Compound	System	Theory	Remark	Result
Si3Ge:B (P-4m2, [B] = 2.5×10²⁰ cm⁻³, 2.08% of Ge sites)	chemically ordered alloy, periodic neutral impurities, r2SCAN lattice of the undoped host, spin-orbit coupling neglected	LAK on r2SCAN geometries	the same calculation in HSE06 missed its lab check	optical effective mass along c of the undoped host in the rigid-band approximation at the same hole concentration 0.330 m0; optical mass m*_opt normal to c (undoped host, rigid bands, same hole concentration) 0.332 m0
2H-MoS2 (P63/mmc) with Nb on 2% of the Mo sites (3.7×10²⁰ cm⁻³)	bulk layered crystal, periodic array of neutral dopants, at the undoped r2SCAN+rVV10 lattice, no spin-orbit coupling	LAK on r2SCAN+rVV10 geometries	the same calculation in HSE06 missed its lab check	optical effective mass along c of the undoped host in the rigid-band approximation at the same hole concentration 0.886 m0; optical mass m*_opt normal to c (undoped host, rigid bands, same hole concentration) 0.736 m0
Se-site-doped 2H-MoSe2 (P63/mmc) with an atomic ratio As/(Se + As) of 1% (3.2×10²⁰ cm⁻³)	ordered uncharged dopants in a bulk layered crystal, r2SCAN+rVV10-optimized lattice of the undoped material, spin-orbit effects ignored	TASK on r2SCAN+rVV10 geometries	the same calculation in HSE06 missed its lab check	optical effective mass along c of the undoped host in the rigid-band approximation at the same hole concentration 1.13 m0; optical mass m*_opt normal to c (undoped host, rigid bands, same hole concentration) 0.826 m0
GaN (P63mc) with Mg on 2.78% of the Ga sites (1.2×10²¹ cm⁻³)	periodic array of neutral dopants, at the undoped r2SCAN lattice, no spin-orbit coupling	TASK on r2SCAN geometries	the same calculation in HSE06 missed its lab check	optical effective mass along c of the undoped host in the rigid-band approximation at the same hole concentration 1.40 m0; optical mass m*_opt normal to c (undoped host, rigid bands, same hole concentration) 1.39 m0
InGaZnO4:W (R3m, 11.1% substitution on the Zn site, [W] = 1.4×10²¹ cm⁻³)	Ga and Zn on separate crystal planes, periodically arranged neutral dopants, cell fixed to the undoped r2SCAN one, site point group m, spin-orbit interaction omitted	HSE06 on r2SCAN geometries	this method missed its lab check	rigid-band optical mass m*_opt along c of the undoped crystal at matched electron density 1.05 m0; rigid-band optical mass m*_opt perpendicular to c of the undoped crystal at matched electron density 0.514 m0
ZnO (P63mc) with Lu on 6.25% of the Zn sites (2.6×10²¹ cm⁻³)	periodic array of neutral dopants, at the undoped r2SCAN lattice, no spin-orbit coupling	DFT (r2SCAN)	the same calculation in HSE06 missed its lab check	rigid-band optical mass m*_opt along c of the undoped crystal at matched electron density 0.570 m0; rigid-band optical mass m*_opt perpendicular to c of the undoped crystal at matched electron density 0.592 m0
Zr-doped ZnO (P63mc, 6.25% of Zn sites substituted, 2.6×10²¹ cm⁻³)	periodic neutral impurities, r2SCAN lattice of the undoped host, spin-orbit coupling neglected	LAK on r2SCAN geometries	the same calculation in HSE06 missed its lab check	rigid-band optical mass m*_opt along c of the undoped crystal at matched electron density 0.669 m0; rigid-band optical mass m*_opt perpendicular to c of the undoped crystal at matched electron density 0.711 m0
SnO2 (P42/mnm) heavily doped with H to 1.7×10²¹ cm⁻³ (3.12% substitution of O)	periodic neutral impurities, r2SCAN lattice of the undoped host, spin-orbit coupling neglected	LAK on r2SCAN geometries	the same calculation in HSE06 missed its lab check	rigid-band optical mass m*_opt along c of the undoped crystal at matched electron density 0.397 m0; rigid-band optical mass m*_opt perpendicular to c of the undoped crystal at matched electron density 0.489 m0